A surface Al atom (bonded to 3 N, and to C of the adsorbate; level with the adsorbate-free surface's top heavy atom) beside intact adsorbed hexafluorobutadiene on pristine AlN(10-10) (adsorbed at an areal density of 1.08/nm²) was studied in HSE06 ΔSCF on r2SCAN+rVV10 geometries (remark: its lab check passed, but had no case like this; at best metastable, as a reacted form is lower), where its binding energy offset of the aluminum 2p3/2 photoemission peak from the substrate's own peak equals 0.80 eV.